First-principles data

1. iron palladium antimonide (FePdSb4) (P21/c), (010) surface plane, thickness t = 12.7 Å: HSE (remark: doubtful: it includes the strain energy of another functional's geometry) surface energy per unit area 0.60 J/m²
2. tantalum rhenium silicide (TaReSi) (P-62m), (10-10) surface plane, thickness t = 5.9 Å: GGA-PBEsol surface energy per unit area 2.95 J/m²
3. MnNi2Al3 intermetallic (P4/mmm), (110) surface plane, thickness t = 7.9 Å: GGA-PBEsol surface energy per unit area 1.94 J/m²
4. rubidium silver bismuth chloride (I4/m), (100) surface plane, thickness t = 3.7 Å: HSE surface energy per unit area 0.23 J/m²
5. ordered Cd0.2Hg0.4Zn0.4Se (R3m), (11-20) surface plane, thickness t = 4.2 Å: GGA-PBEsol surface energy per unit area 0.22 J/m²
6. InAl2PSb2 (P3m1), (11-20) surface plane, thickness t = 10.7 Å: MS-B86bl (remark: doubtful: it includes the strain energy of another functional's geometry) surface energy per unit area 0.35 J/m²
7. Pb6Se5Te (C2/m), (010) surface, 13.1 Å film: GGA-PBEsol surface energy per unit area 0.38 J/m²
8. sodium rhenium fluoride (NaReF6) (Fm-3m), (001) surface plane, thickness t = 8.4 Å: GGA-PBEsol surface energy per unit area 0.08 J/m²
9. IrRhCoNi (R3m), (11-20) surface, 5.3 Å film: MACE-MPA-0 (machine-learned potential) surface energy per unit area 2.42 J/m²
10. Ti3AuAl2 (P4/mmm), (110) surface, 4.0 Å film: EAM (force field) surface energy per unit area 1.16 J/m²
11. D019 WIr3, (10-10) surface plane, thickness t = 4.8 Å: DFT-LDA (remark: doubtful: it includes the strain energy of another functional's geometry) surface energy per unit area 3.79 J/m²
12. Sc8C2N3 (C2/m), (110) surface plane, thickness t = 16.6 Å: HSE (remark: doubtful: it includes the strain energy of another functional's geometry) surface energy per unit area 1.74 J/m²
13. CuBO2 (I-42d), (110) surface plane, thickness t = 6.1 Å: GGA-PBEsol surface energy per unit area 0.49 J/m²
14. trirutile zinc tantalate, (001) surface plane, thickness t = 9.2 Å: r²SCAN surface energy per unit area 1.99 J/m²
15. ZrTi2Mn (P4/mmm), (110) surface, 4.2 Å film: HSEsol (remark: doubtful: it includes the strain energy of another functional's geometry) surface energy per unit area 2.11 J/m²
16. MgHf2Zr intermetallic (P4mm), (110) surface plane, thickness t = 8.8 Å: HSE (remark: doubtful: it includes the strain energy of another functional's geometry) surface energy per unit area 1.61 J/m²
17. Ag2Al (P4/nmm), (100) surface, 5.7 Å film: EAM (force field) surface energy per unit area 0.97 J/m²
18. ordered Sn0.8Ge0.2Te (I4), (100) surface plane, thickness t = 14.7 Å: GGA-PBEsol surface energy per unit area 0.32 J/m²
19. Pd3Ni4 intermetallic (R3m), (11-20) surface plane, thickness t = 5.2 Å: r²SCAN surface energy per unit area 1.89 J/m²
20. RhPt5 (P4/mmm), (110) surface, 7.8 Å film: r2SCAN+SOC (remark: doubtful: it includes the strain energy of another functional's geometry) surface energy per unit area 2.13 J/m²
21. Ti2Ni2Al intermetallic (P4/mbm), (100) surface plane, thickness t = 10.1 Å: HSE (remark: doubtful: it includes the strain energy of another functional's geometry) surface energy per unit area 2.50 J/m²
22. Y4SiSe3 (I4/mmm), (100) surface, 5.7 Å film: MACE-MPA-0 (machine-learned potential) surface energy per unit area 0.62 J/m²
23. MgLa2Pt2Al3 (Cm), (010) surface, 10.8 Å film: MS0 (remark: doubtful: it includes the strain energy of another functional's geometry) surface energy per unit area 1.35 J/m²
24. Fe4Co3Pd (I4/mmm), (100) surface, 9.6 Å film: GGA-PBEsol surface energy per unit area 2.55 J/m²
25. palladium chromium oxide (PdCrO4) (Cmmm), (100) surface plane, thickness t = 9.4 Å: r2SCAN+rVV10 (remark: doubtful: it includes the strain energy of another functional's geometry) surface energy per unit area 1.44 J/m²
26. ordered In0.2Ga0.4Al0.4P (Cm), (010) surface plane, thickness t = 7.8 Å: r2SCAN+SOC (remark: doubtful: it includes the strain energy of another functional's geometry) surface energy per unit area 0.89 J/m²
27. ordered Cd0.5Zn0.5S (Pna21), (110) surface plane, thickness t = 10.3 Å: vdW-DF2 (remark: doubtful: it includes the strain energy of another functional's geometry) surface energy per unit area 0.67 J/m²
28. tin platinum oxide (SnPtO4) (I41md), (110) surface plane, thickness t = 4.6 Å: GGA-PBEsol surface energy per unit area 1.50 J/m²
29. Ca2AuGe2 (C2/m), (010) surface, 8.9 Å film: optB88-vdW (remark: doubtful: it includes the strain energy of another functional's geometry) surface energy per unit area 1.13 J/m²
30. La6Co2Pd intermetallic (P-31m), (11-20) surface plane, thickness t = 10.4 Å: PET-OMat-S (machine-learned potential) surface energy per unit area 0.65 J/m²
31. dipotassium peroxide (Cmce), (110) surface plane, thickness t = 7.2 Å: GGA-PBEsol surface energy per unit area 0.37 J/m²
32. half-Heusler NaCdAs, (110) surface plane, thickness t = 9.2 Å: r²SCAN surface energy per unit area 0.40 J/m²